First-principles data

Compound	Symmetry	Functional	Result
trigonal CdHg4S5	P3m1	HSE06 with spin-orbit coupling	computed band gap 0.63 eV
YFe11Al	P4/nmm	r2SCAN	largest atomic moment 2.85 μB; magnetisation 1.91 T; size of the spin polarisation at Fermi level 47 %; lead of parallel spins over the best other order 46 meV per magnetic atom
PdTi39N40	I4	r2SCAN	bulk modulus 283 GPa
CaZnN	P4/nmm	r2SCAN	magnetic moment 0.00 μB per atom